Calculated properties

[PBE] Cs2AgF4 (I4/mmm), (001) surface plane, 22.2 Å slab: workfunction = 4.17 eV
[LDA] Ti2SiGe (C2/m), (100) surface, 8.7 Å film: workfunction = 4.00 eV
[vdW-DF-cx] CoNiCuAl3 (Amm2), (010) surface, 4.1 Å film: workfunction = 4.65 eV
[PBEsol] TiPdSi2 (P21/m), (010) surface plane, 7.1 Å slab: workfunction = 4.58 eV
[r2SCAN] B20 OsSi, (001) surface plane, 11.9 Å slab: workfunction = 4.90 eV
[PBEsol] rutile NiF2 (P42/mnm), (001) surface plane, 6.1 Å slab (remark: doubtful): workfunction = 5.23 eV
[PBE] BaAgBi (P63/mmc), (11-20) surface, 7.4 Å film: workfunction = 3.62 eV
[LDA] ordered Ta0.25Nb0.75O2 (Cmmm), (010) surface plane, 3.5 Å slab: workfunction = 5.68 eV